Simulation summary

Compound	Space group	Case	Method	Anharmonicity score at room temperature for classical nuclei from SCPH with an ML potential
In2Ge2O7	C2/m	temperature: 300	PET-OMat, anharmonic (SCPH), on a structure that the potential relaxed and DFT didn't	0.25
chalcopyrite AlAgSe2	-	temperature: 300	PET-OMAD, anharmonic (SCPH), on a structure that the potential relaxed and DFT didn't	0.28
Sn2Ti3O10	#35	temperature: 300	PET-MAD, anharmonic (SCPH), on a structure that the potential relaxed and DFT didn't	0.28